First-principles data

(1 -1 0) Ag2F5 surface (space group P-1, No. 2), top layer F, then F and Ag2F2, from the bulk band edges by r2SCAN meta-GGA → electron affinity (EA) 7.71 eV
antimonselite (antimony triselenide), Sb interstitial by r2SCAN+rVV10 with HSE06 band edges (remark: further charges may be stable; The perfect crystal gains by a distortion that a defect or a carrier set off in another calculation, so it is probably unstable at 0 K, and these numbers are for the undistorted form) → number of singly occupied orbitals in the +3 charge state 0.00, number of singly occupied orbitals in the +1 charge state 0.00, number of singly occupied orbitals in the 0 charge state 1
TeSe5 (space group C2), Sb on Se's site, site 2b at 0 0.95 0.5 by r2SCAN+rVV10 with HSE06 band edges → (-/0) level relative to the valence band maximum 0.02 eV, (-/0) level's depth below the conduction band minimum 1.36 eV
hexagonal GST124, Te diffusion via vacancies, ion charge: -2, path: the easiest by r2SCAN+rVV10 on a learned potential's paths → migration energy 1.14 eV
Ba2LaO6Ta (space group C2/m, No. 12), Ba-site vacancy, in the growth that favours it most by r2SCAN with HSE06 band edges (remark: further charges may be stable) → E_f(q = +2, E_F = E_VBM) 1.92 eV, E_f(q = 0, E_F = E_VBM) 3.41 eV, E_f(q = -1, E_F = E_VBM) 4.11 eV, E_f(q = -2, E_F = E_VBM) 5.24 eV
(1 0 0) ordered Ba0.25Sr0.75O surface (space group Pm-3m, No. 221), top layer BaSrO2, then Sr2O2, from the bulk band edges by r2SCAN meta-GGA → E_vac − E_VBM 2.78 eV
(1 1 -1) BaCaCuO3 surface (space group C2/m, No. 12), top layer Ca, then 2 O, from the bulk band edges by HSE06 hybrid DFT → electron affinity (EA) 1.48 eV
Sr2O(CN2) (space group R-3m), O vacancy by HSE06 hybrid DFT (remark: further charges may be stable) → (+/2+) level relative to the valence band maximum 1.77 eV, (+/2+) level's depth below the conduction band minimum 3.14 eV, (0/+) level relative to the valence band maximum 3.24 eV, (0/+) level's depth below the conduction band minimum 1.67 eV
(0 0 1) Se4SnZn2 surface (space group I-42m, No. 121), top layer a half-occupied layer of Sn, then 2 Se, from the bulk band edges by HSE06 hybrid DFT → E_vac − E_VBM 5.67 eV
(11-20) skutterudite Co2Ge3S3 surface (space group R-3, No. 148), top layer S, then Ge, from the bulk band edges by HSE06 hybrid DFT → E_vac − E_VBM 4.97 eV
(0 1 -1) triarsenic acid surface (space group P-1, No. 2), top layer a half-occupied layer of H, then H and O, from the bulk band edges by r2SCAN+rVV10 → E_vac − E_VBM 7.78 eV
(1 0 0) AgF4OV surface (space group P21/c, No. 14), top layer F, then AgO by r2SCAN meta-GGA → surface energy 0.25 J/m^2
hafnium orthosilicate (space group I41/amd, No. 141), interstitial B (B_i) diffusion, zircon-type, charge state +3 by r2SCAN meta-GGA → [0 0 1] migration barrier 0.54 eV, 3D migration energy E_m (upper bound) 2.57 eV
As3LaZn3 (space group Pnma, No. 62), Zr-on-La substitution, in the growth that favours it most by r2SCAN with HSE06 band edges (remark: further charges may be stable) → midgap formation energy 1.62 eV
(1 1 0) BaF6Ge2 surface (space group C2/c, No. 15), top layer F, then Ba, from the bulk band edges by HSE06 hybrid DFT → E_vac − E_VBM 6.53 eV
C22H14 (space group P21), Si on C's site, site 2a at 0.45 0.62 0.85, in equilibrium with the phases into which the crystal would decompose by r2SCAN+rVV10 with HSE06 band edges → midgap formation energy 2.48 eV
Ga2InTe3 (space group C2/m, No. 12), In-site vacancy, in the growth that favours it most by r2SCAN+rVV10 with HSE06 band edges (remark: further charges may be stable) → E_f(q = +1, E_F = E_VBM) 1.79 eV, E_f(q = 0, E_F = E_VBM) 1.77 eV, E_f(q = -1, E_F = E_VBM) 1.85 eV, E_f(q = -2, E_F = E_VBM) 3.27 eV, E_f(q = -3, E_F = E_VBM) 4.64 eV
(1 0 1) BiInS3 surface (space group P21/m, No. 11), top layer S, then S and In, from the bulk band edges by r2SCAN+rVV10 → E_vac − E_VBM 6.30 eV
(1 1 0) Ir5La8Pd surface (space group I-4, No. 82), top layer Ir, then La by r2SCAN meta-GGA → WF 2.78 eV
Se4UY (space group C2/m, No. 12) by r2SCAN+rVV10 → formation energy -1.63 eV per atom
HfS3Sn (space group Pnma, No. 62), Sn antisite on the S site, site 4c at 0.17 0.25 0.49 by r2SCAN+rVV10 with HSE06 band edges (remark: further charges may be stable) → spectral width of the emission at room temperature (h⁺ capture, initial q = +1) 0.37 eV
CuAu-ordered copper indium sulfide, Cu antisite on the In site by r2SCAN with HSE06 band edges (remark: further charges may be stable) → number of singly occupied orbitals in the 0 charge state 2, number of singly occupied orbitals in the -1 charge state 1
CaGa (space group Cmcm), neutral Ga vacancy, Ga-rich by r2SCAN meta-GGA → unrelaxed defect formation energy 1.75 eV
O4SnTi (space group I41md, No. 109), neutral Sn-site vacancy, Sn-rich by r2SCAN meta-GGA → defect formation enthalpy ΔH_f 9.51 eV